First-principles data

Q: What does DFT-r2SCAN give for single-layer NbOI2-type NbOClBr with Cl up and Br down (coherent switching, fixed cell) (remark: not checked against measurements)?
A: The switching barrier is 27.81 meV per 8-atom cell.

Task: estimate the r²SCAN+rVV10 result for the NbOI2-type phase of monolayer NbOI2 (fixed-cell homogeneous polarization reversal path at a biaxial strain of +1%) (remark: not checked against measurements).
Answer: switching barrier 34.08 meV per 8-atom cell